Computed values

When Pb3SSe2 (P-3m1) is calculated with vdW-DF3-opt2, the volume per atom is 28.2 Å³ per atom.